Computed values

Q: What does r2SCAN give for Co3AgCu4 (P2/m)?
A: The density of states within about 0.2 eV of the Fermi energy is 0.533 states/eV per atom, the spin polarisation near the Fermi level is -50.55 % and the maximum local spin moment is 1.900 Bohr magnetons.

Q: What does r2SCAN give for trigonal BaO8TiV2 (P-3m1)?
A: The ΔHf is -3.01 eV/atom.

Task: estimate the M06-2X result for monoclinic Hf4N4O6TiZr (Cm) (at 2 gigapascals).
Answer: calculated band gap Eg 6.40 eV

Q: What does SevenNet-0 (machine-learned potential) give for rhombohedral Fe3Ni2Pd2 (R3m)?
A: The ΔHf is 0.06 eV/atom.

Q: What does PBEsol give for monoclinic GeO5PbTi (C2/c)?
A: The mean atomic volume is 12.9 Å³/atom.

Task: estimate the r2SCAN result for tetragonal Al4Ni (I4/m) (biaxially strained by +1.2% in the (001) plane).
Answer: mean atomic volume 14.4 Å³/atom

Q: What does PBEsol give for SrLaGa8 (C2/m) (+1.5% biaxial strain in the (001) plane)?
A: The mean atomic volume is 20.7 Å³/atom.

Task: estimate the HSEsol result for tetragonal sodium lanthanum titanate (P4/mmm).
Answer: calculated band gap Eg 3.39 eV

Task: estimate the MACE-MPA-0+D3(BJ) (machine-learned potential) result for rhombohedral BrClCsO8Rb (R3m).
Answer: ΔHf -0.80 eV/atom

Task: estimate the GAM result for cubic Ba2CoLaO6 (Fm-3m) (biaxially strained by +2% in the (001) plane).
Answer: mean atomic volume 15.8 Å³/atom

Task: estimate the SCAN result for orthorhombic Ag2HgS2SnTe2 (Fmm2) (remark: doubtful: it includes the strain energy of another functional's geometry).
Answer: ΔHf -0.19 eV/atom

Task: estimate the PBEsol+SOC result for tetragonal CoPt2Sc3 (P4/mmm) (at 4 gigapascals) (remark: doubtful).
Answer: maximum local spin moment 0.493 Bohr magnetons

Q: What does BLYP give for hexagonal CaNi3Si2 (P6/mmm)?
A: The calculated band gap Eg is 0.00 eV.

Q: What does optB86b-vdW give for cubic Mn3Se4 (Fd-3m) (in the Ni3Se4 lattice)?
A: The calculated band gap Eg is 0.00 eV.

Task: estimate the PBEsol result for rhombohedral Au3Ca2P (R-3m).
Answer: density 9.853 g cm⁻³, average nearest-neighbour interatomic distance 2.897 angstrom, lattice constant a 5.531 angstrom, unit-cell parameter c 13.40 angstrom and ⟨d⟩ from the Au site to its 12 NNs 2.993 angstrom

Q: What does r2SCAN give for orthorhombic Co2Fe2Mn3 (Fmmm) ([001] axis strained uniaxially by +1.6%)?
A: The lattice constant a is 2.952 angstrom, the unit-cell parameter b is 4.191 angstrom, the unit-cell parameter c is 29.18 angstrom, the density is 7.256 g cm⁻³, the average nearest-neighbour interatomic distance is 2.473 angstrom and the minimum distance from Co to its nearest neighbors is 2.426 angstrom.